| Formula | Space group | Case | Method | Remark | Result |
|---|---|---|---|---|---|
| Ta5Mo2 | R-3m | (0001) surface, 19.5 Å film | r²SCAN+SOC | - | density of states within about 0.2 eV of the Fermi level 1.067 states/eV per atom |
| tetragonal AsIn5Sb4 | I-4, no. 82 | Te_Sb center, on 1 of 12 sublattice sites | DFT (r2SCAN) | doubtful | substitution energy -0.18 eV |
| monoclinic AgPdS4 | P2/c, no. 13 | - | MACE-MPA-0 (machine-learned potential) | doubtful: it relaxed to a cell whose proportions differ from the given one's by over 8% | lowest optical phonon at the zone centre (negative if imaginary) 42.83 cm⁻¹ |
| monoclinic BiO6Pb2Ru | P21/c, no. 14 | (0 0 1) slab, 8.3 Å thick | DFT (r2SCAN) | not the ground state | electron affinity 3.97 eV |